Simulation summary

We ran r2SCAN+rVV10//rev-vdW-DF2 on CCHCHCHCO* dissociation to CCHCHCHC* + O* at the (100) surface of rhodium (remark: the same calculation in rev-vdW-DF2 missed its lab check) and found that its forward barrier E_a,fwd, referenced to the adsorbed reactant is 1.09 eV.
We ran r2SCAN+rVV10//rev-vdW-DF2 on the reaction NiCp(NO)* → Ni(Cp)* + NO* on Ni-terminated δ-Ni2Si(100) (axes b < a < c) precovered with 2.9 N(CH3)2 per nm² (1.05 nm² cell) (remark: the same calculation in rev-vdW-DF2 missed its lab check on clean surfaces' barriers; the layer rearranges into a higher form than its reference, and a lower one may exist; an adsorbate's ring lies on the surface, and has nearly left its metal; the barrier may be too high, as the path starts above the reactants' lowest state) and found that its forward barrier E_a,fwd, referenced to the adsorbed reactant is 0.50 eV.
We ran rev-vdW-DF2 on CHCC* dissociation into CHC* and C* on the Al-terminated NiAl(100) surface (remark: this method missed its lab check; a much lower path may exist) and found that its forward barrier E_a,fwd, referenced to the adsorbed reactant is 2.08 eV.
When Ni(CH₂CHCH₂)(ads) → Ni(CH₂CHCH)(ads) + H(ads) on NiSi(010) (Ni/Si termination, b < a < c) is calculated with rev-vdW-DF2 (remark: this method missed its lab check), the forward barrier E_a,fwd, referenced to the adsorbed reactant is 0.77 eV.
When the reaction N2O* → NO* + N* on Ru(0001) precovered with 3.1 Me-amd per nm² (1.59 nm² cell, Me-amd: N,N'-dimethylacetamidinate) is calculated with r2SCAN+rVV10//rev-vdW-DF2 (remark: the same calculation in rev-vdW-DF2 missed its lab check on clean surfaces' barriers), the forward barrier E_a,fwd, referenced to the adsorbed reactant is 0.27 eV and the E_TS − E(gas-phase reactant) is -1.22 eV.
We ran optB88-vdW//rev-vdW-DF2 on the reaction AlCl₃* → AlCl₂* + Cl* on Al-terminated RuAl(100) precovered with 1.9 PF₃ per nm² (slab cell with a surface area of 1.07 nm²) (remark: the same calculation in rev-vdW-DF2 missed its lab check on clean surfaces' barriers) and found that its forward barrier E_a,fwd, referenced to the adsorbed reactant is 0.49 eV and its E_TS − E(gas-phase reactant) is -2.07 eV.
When the surface reaction CH₃CH₂CH* → CH₃CH₂C* + H* over η2-CuAl(001) (Al/Cu termination, b < c < a setting) is calculated with r2SCAN+rVV10//rev-vdW-DF2 (remark: the same calculation in rev-vdW-DF2 missed its lab check), the forward barrier E_a,fwd, referenced to the adsorbed reactant is 1.48 eV.
When the reaction Si3H8* → SiH3SiH2SiH2* + H* on Si-terminated MnP-type RhSi(011) (axes b < a < c) precovered with 10.1 F per nm² (1.58 nm² cell) is calculated with rev-vdW-DF2 (remark: this method missed its lab check on clean surfaces' barriers; the surface itself rearranges; the layer rearranges into a lower form than its reference; the layer has a lower arrangement that the search missed; counts from the reactant's rearranged layer; may include a further rebuilding of the surface; a lower path, on which other bonds change too, may exist; the barrier may be too low, as DFT didn't follow the whole path; DFT didn't follow the whole path), the forward barrier E_a,fwd, referenced to the adsorbed reactant is 0.21 eV.